Computed values

Task: estimate the result of a mean-field microkinetic model on optB88-vdW//rev-vdW-DF2 (worse than guessing on published processes) for thermal ALD of W on W(110) from WOCl4, then Si2H6 (doses: 10 Pa for 2 s then 100 Pa for 10 s, with 5 s purges) (remark: this model missed its lab check; some by-products' volatility is assumed; self-limited growth).
Answer: net W growth per cycle at 300 °C 1.4 atoms/nm² and net W growth per cycle at 400 °C 3.7 atoms/nm²